PBEsol on HSE06 geometries predicts that As incorporated on the N sublattice adjacent to As incorporated on the N sublattice in α-gallium(III) nitride (charge +1, spin 1/2, about Cs symmetry, nucleus: Ga with 3 N at 1.92 to 1.93 Å and 1 As at 2.29 Å, 2.29 Å from the atom with the most spin, mean of 2 alike) has a nuclear quadrupole coupling constant (NQCC) of gallium-69 of 17.4 MHz and an atomic spin population (Voronoi partitioning) of 0.002 electrons. optB88-vdW on rev-vdW-DF2 geometries predicts that an ordered monolayer of the alkyne C20H38 (R-C≡CH → RCC* + ½ H2, R = octadecyl) on bare (110) surface of NiAl (4.33 molecules/nm², 1 per cell) (remark: not checked against measurements; noisy by about 0.05 eV) has a Φ_bare of 4.92 eV. HSE06 (relaxed in HSE06) + transition-state theory with r2SCAN prefactors predicts that H interstitial defect in amorphous In2O3 (sample #7, 180 atoms) (remark: a learned potential made the glass; the activation energy is too high, to judge by measurements) has an activation energy E_a for diffusion of the defect with charge +1 between 100 and 400 °C of 1.09 eV and a lg(D_0 / cm² s⁻¹), charge state +1, Arrhenius fit over 100–400 °C of -2.4. RPBE predicts that Ag at the Mo/TaN coincidence phase boundary, (110) plane of Mo against the Ta-terminated (0001) plane of WC-type TaN (1 solute per 1.05 nm², 15:14 surface unit cell match, twist angle 0.4°, TaN strain 1.4% and -0.7%) (remark: the same calculation in r2SCAN missed its lab check; an idealized interface, with no sites tried inside the TaN) has a change in Griffith work of interfacial separation per solute atom (Rice-Wang, negative if embrittling), solute on the TaN fracture surface of -2.04 eV.